Calculated properties

* dissociative ionization of gaseous BrCl by electron impact to form Br⁺ + Cl + 2 e⁻: r2SCAN-D4//ωB97X-D3(BJ) (remark: not checked against measurements) thermochemical onset at 0 K 14.05 eV